DFT results

- K2NaAlAs2 (space group Ibam): r2SCAN+rVV10 magnetic moment per atom 0.00 μ_B/atom
- InGaSeS$_2$ (space group Cmc2$_1$), start: r²SCAN, carriers: holes: G₀W₀@r2SCAN, with spin-orbit coupling where it matters, at 300 K DOS mass of holes m$_{dh}$ from G0W0 quasiparticle bands 2.74 m0
- La4P3Se (space group Cmmm): r2SCAN+rVV10 mean atomic volume 27.7 Å³ per atom
- silver aluminum ditelluride (AgAlTe$_2$) (space group I-42d), temperature: 300, grain: 20, mass of: Ag, mass: 6.9: Boltzmann equation in r2SCAN, with Ag's mass set to 6.9 r2SCAN Boltzmann-transport lattice thermal conductivity κ$_{lat}$ at 300 K, averaged over x, y and z, with the mass of one element artificially changed 4.20 W/m-K, lattice thermal conductivity along the most conductive direction at 300 K (BTE, r2SCAN, atomic mass of one element changed) 4.30 W/m-K, smallest principal component of the lattice thermal conductivity tensor at 300 K from the Boltzmann transport equation with r²SCAN and a modified mass for one element 4.00 W/m-K, κ$_{lat}$ anisotropy ratio (max/min) at 300 K from the r2SCAN phonon BTE with mass substitution on a single element 1.08, isotopically pure average lattice thermal conductivity at 300 K (r2SCAN, BTE, one element's mass changed) 4.28 W/m-K, mean relative phonon linewidth at 300 K (BTE, r2SCAN, one element's mass changed) 3.26 %